Computed values

compound  symmetry  system  method  remark  surface energy [J/m²]
BaMg₃Ag₂ (0001)  P6/mmm  -  r2SCAN meta-GGA  -  0.7
Ba3AlO4F  Pnma  (100) surface  r2SCAN meta-GGA  -  0.7
ZnBeTe2  R3m  (01-18) surface  r2SCAN+rVV10  -  0.5
Ga4Zr3O12  P4/nbm  (221) surface  r2SCAN meta-GGA  -  1.1
OsSb2  Pnnm  (001) surface  r2SCAN meta-GGA  -  1.4
Co₂OsSi₄ (1 0 3)  I4₁/a  spin polarisation off  r2SCAN meta-GGA  -  1.9
Pd2B  Pnnm  (120) surface  r2SCAN meta-GGA  -  1.6
Ag₃NOF₈ (0 0 1)  P4/n  -  r2SCAN+rVV10  -  0.2
La₄Ge₃ (3 3 2)  I4̄3d  -  r2SCAN meta-GGA  -  1.0
Ag₂AuGe₅P₆ (1 1 2)  I4̄2m  -  r2SCAN+rVV10  may be polar  1.0
WTcSiP (1 1 2)  Pmm2  -  r2SCAN meta-GGA  -  2.3
Zr₂N (2 1 1)  P4₂/mnm  -  GGA-PBEsol  -  2.3
L12 lanthanum tristannide (1 1 1)  Pm3̄m  -  r2SCAN meta-GGA  -  0.5
PdScTe (2 1 0)  Pnma  -  r2SCAN meta-GGA  -  0.3
Sc₂IrO₆ (1 1 0)  P4₂/mnm  -  r2SCAN meta-GGA  -  1.0
Cu₃Al (0 0 1)  I4/mmm  -  GGA-PBEsol  -  1.9